HfWN (P3m1, no. 156), (112̄0) surface plane, 4.7 Å film by r2SCAN+D3(BJ) => work function φ 3.05 eV
Ca₂RhIn₈ (P4/mmm, no. 123), neutral Rh-on-In antisite defect (site 3 of 3), 33-atom cell by DFT-r2SCAN => electronic density of states near the Fermi level (within about 0.4 eV) 0.410 states/eV per atom
Ta₂Pt₉Ag (P4/mmm, no. 123), neutral Pt vacancy (site 4 of 4), 24-atom cell by DFT-HSE06 => electronic density of states near the Fermi level (within about 0.4 eV) 0.286 states/eV per atom
Pt₂Si₃ (P6₃/mmc, no. 194), Si-site Co (4-fold site), 1 in 18 by DFT-r2SCAN => lattice constant a 3.848 Å, lattice parameter c 12.34 Å, mean dopant-site bond length (CN = 4) 2.352 Å, volume change per atom -0.564 %
Ti10CuSb5 (C2), Zr substituting for Ti (6-fold site), 1 in 20 by DFT-r2SCAN => lattice constant a 11.74 Å, b 10.51 Å, lattice parameter c 5.246 Å, mean dopant-site bond length (CN = 6) 2.777 Å, volume change per atom 1.234 %
UCuO₄ (P2₁/c, no. 14), (010) surface plane, 9.9 Å film by OFR2 => electronic density of states near the Fermi level (within about 0.2 eV) 0.612 states/eV per atom
Hf₂ZrO (Pnna, no. 52), (110) surface plane, 9.4 Å film by DFT-HSE06 (remark: doubtful: it includes the strain energy of another functional's geometry) => surface energy 2.22 J/m²
MgIn₂Ga (I4̄m2, no. 119) by SevenNet-l3i5 (machine-learned potential) => formation energy from the elements -0.02 eV per atom
AlB2-type TaB2 (P6/mmm), O substituting for B, 1 in 16 by MS2 => electronic density of states near the Fermi level (within about 0.4 eV) 0.266 states/eV per atom
MgGa₂ (I4/mmm, no. 139), Mg-site Zn, 1 in 9 by DFT-PBEsol => electronic density of states near the Fermi level (within about 0.4 eV) 0.388 states/eV per atom
Cu3GaAl2Se6 (C2), P substituting for Se (site 4 of 6), 1 in 12 by DFT-r2SCAN => calculated largest spacing between adjacent energy levels near the Fermi level 1.217 eV, calculated HOMO-LUMO gap 0.000 eV
FePt₂Zn (P4/mmm, no. 123) by DFT-r2SCAN (remark: without LO-TO splitting) => highest phonon wavenumber at q = 0 (without LO–TO splitting) 258 cm^-1